DFT results

Crystal & Space group & experiment & Functional & Result \\
\hline
m-tantalum trisulphide & - & band gap 0.16 eV (monoclinic, Peierls (CDW) gap, low-temperature state below 160 K, resistivity vs temperature) & r²SCAN+rVV10 & calculated bandgap energy 0.0 eV \\
Hg2CdTe2Se & P3m1 & - & r²SCAN & compression modulus 43 GPa \\